First-principles data

| Compound | Space group | System | Theory | Result |
|---|---|---|---|---|
| trigonal S3SeSnV | P3m1, trigonal | at 6 GPa | LDA (VWN) | near-Fermi-level density of states (DOS, window half-width ≈ 0.2 eV) 0.542 states/eV per atom; largest local magnetic moment (spin contribution) 0.000 μB |
| cubic niobium iron antimonide | F-43m, cubic | - | DFT (PBE) | lowest zone-center optical phonon frequency (negative if imaginary) 200.6 cm⁻¹ |